Calculated properties

* TaNiB [Cmcm], (001) surface, 7.6 Å film: GGA-PBEsol E_surf 3.45 J m⁻²
* orthorhombic iridium monoboride [Cmcm], (100) face, d_slab = 4.0 Å: MACE-MPA-0 (machine-learned potential) E_surf 2.28 J m⁻²
* monoclinic scandium dioxide [C2/m], (010) face, d_slab = 5.0 Å: r²SCAN+D3(BJ) E_surf 1.85 J m⁻²
* NbMo [Fd-3m], (111) surface, 11.1 Å film: GGA-PBEsol E_surf 3.15 J m⁻²
* tetragonal Ni₂V₃ [I4/mmm], (110) face, d_slab = 3.5 Å: BLYP (remark: doubtful: it includes the strain energy of another functional's geometry) E_surf 2.09 J m⁻²
* RuH [Fm-3m], (110) surface, 8.4 Å film: r²SCAN E_surf 2.35 J m⁻²
* cubic ReTl₂Cl₆ [Fm3̄m], (111) face, d_slab = 22.5 Å: GGA-PBEsol (remark: not the ground state) E_surf 0.05 J m⁻²
* monoclinic gadolinium scandium oxide [P2₁/m], (010) face, d_slab = 7.7 Å: GGA-PBEsol E_surf 1.11 J m⁻²
* orthorhombic molybdenum hemicarbide [Pnnm], (010) face, d_slab = 5.2 Å: r²SCAN+SOC (remark: doubtful: it includes the strain energy of another functional's geometry) E_surf 3.12 J m⁻²
* monoclinic SnCd₂Cs₂Te₄ [C2/m], (010) face, d_slab = 7.0 Å: r²SCAN E_surf 0.33 J m⁻²
* tetragonal CoRh₂Sb, (100) face, d_slab = 3.9 Å: HSE06 (remark: doubtful: it includes the strain energy of another functional's geometry) E_surf 1.82 J m⁻²
* tetragonal PdMn₂Hf₃ [P4/mmm], (101) face, d_slab = 9.0 Å: AM05 (remark: doubtful: it includes the strain energy of another functional's geometry) E_surf 2.61 J m⁻²
* monoclinic Ni₃PtCr [C2/m], (010) face, d_slab = 7.2 Å: MACE-MPA-0 (machine-learned potential) E_surf 2.44 J m⁻²
* Cs2SiH6 [P-3m1], (11-20) surface, 11.5 Å film: PBEsol+D3 (remark: doubtful: it includes the strain energy of another functional's geometry) E_surf 0.41 J m⁻²
* tetragonal ordered Sr₃In₀.₅Al₀.₅ [I4/mmm], (100) face, d_slab = 5.7 Å: GGA-PBEsol E_surf 0.46 J m⁻²
* hexagonal Al₃AuLa₃Si₂ [P6̄2m], (101̄0) face, d_slab = 18.7 Å: GGA-PBEsol E_surf 1.07 J m⁻²